YbCu2 [Fd-3m, cubic], at the lattice parameters of YbPt2; r2SCAN-L (remark: 4f moments left out); density of states within about 0.2 eV of the Fermi level: 0.662 states/eV per atom; largest spin moment on one atom: 0.014 μB